Calculated properties

BaSrTe₂ [R3m, rhombohedral] by PET-MAD-S 1.6 (machine-learned potential) => heat of formation -2.06 eV atom⁻¹
La₄Rh₃ [I4̄3d, cubic], neutral native rhodium interstitial, cell size N_atoms = 28 by vdW-DF3-opt2 (remark: doubtful: the average over energy may be far from the value at the Fermi level itself, and can even change the other way) => electronic density of states near the Fermi level (within about 0.4 eV) 0.599 states/eV per atom
Sc₂Co₃Pt [R3̄m, rhombohedral] by DFT (LDA) => electronic density of states near the Fermi level (within about 0.4 eV) 1.121 states/eV per atom, spin polarisation of the electronic states near the Fermi level -27.38 %, largest atomic spin magnetic moment 0.798 Bohr magnetons
Sc₃Zr₂N₄ [R3̄m, rhombohedral], (101̄1) facet, film 11.0 angstroms in thickness by hybrid DFT (HSE06) => computed bandgap energy 0.00 eV